{"formula": "gaseous PdMe2(PMe3)⁻", "case": "doublet, anion of: dimethyl(trimethylphosphine)palladium", "xc": "ωB97X-D3(BJ)", "highest methyl ligand spin population (Hirshfeld)": 0.22, "net spin population on the trimethylphosphane ligand from Hirshfeld partitioning": 0.16}